{"formula": "ordered Mg₀.₅Cd₀.₅S₀.₅Se₀.₅", "sg": "P3m1", "case": "(112̄0) surface, 8.3 Å thin film", "xc": "PET-OMat-S (machine-learned potential)", "surface formation energy [J m-2]": 0.35}
{"formula": "CdZnTe2", "sg": "R3m", "case": "(11-20) surface, 4.4 Å film", "xc": "GGA-PBEsol", "electron affinity (EA) [eV]": 3.24}
{"formula": "TiMoCN", "sg": "P3m1", "case": "In(Mo), sublattice concentration 1/9", "xc": "r²SCAN", "DOS within ~0.4 eV of EF [states/eV per atom]": 0.483}
{"formula": "TiReSi", "sg": "P6̄2m", "case": "(101̄0) surface, 13.8 Å thin film", "xc": "GGA-PBE", "mean NN distance [Å]": 2.502, "geometric slab thickness excluding atomic radii [Å]": 12.01, "shortest interatomic distance d_min [Å]": 2.407}
{"formula": "Sb4SeTe5", "sg": "P2/m", "xc": "MACE-MPA-0+D3(BJ) (machine-learned potential)", "wavenumber of the lowest-lying optical phonon at the Brillouin zone centre (negative if imaginary) [cm⁻¹]": 51.26}
{"formula": "Hf2TaNbC4", "sg": "C2/m", "case": "(010) surface, 6.4 Å film", "xc": "GGA-PBE", "calculated band gap Eg [eV]": 0.00}
{"formula": "ordered AlAs₀.₂₅Sb₀.₇₅", "sg": "I4̄2m", "case": "neutral Sb(As), 32-site supercell", "xc": "r²SCAN", "mean radial displacement of the defect's first coordination shell (positive outward) [Å]": 0.145, "maximum host-atom displacement [Å]": 0.146}
{"formula": "ordered MoS₁.₅Te₀.₅", "case": "two-dimensional structure", "xc": "GGA-PBEsol", "electron affinity (EA) [eV]": 3.88}
{"formula": "Li₂GaPTe", "case": "(110)-oriented slab, approximately 10 Å thick, indexed in the ordered unit cell, with Ag on the outermost Li sites", "xc": "GGA-PBE", "mean NN distance [Å]": 2.556, "thickness between the outermost atoms [Å]": 7.868, "shortest interatomic distance between a substituted site and the remainder of the film [Å]": 2.468}
{"formula": "Mg4AsBr4Cl", "sg": "P-6", "xc": "LDA", "incompressibility [GPa]": 38}
{"formula": "wakefieldite (YVO₄)", "case": "(100) surface, 7.1 Å thin film", "xc": "optB86b-vdW", "remark": "doubtful: it includes the strain energy of another functional's geometry", "surface formation energy [J m-2]": 0.73}
{"formula": "TiVI6", "sg": "P-31m", "xc": "PBE+D3(BJ)", "lattice parameter along the a axis [Å]": 6.968, "c-axis lattice parameter [Å]": 6.473}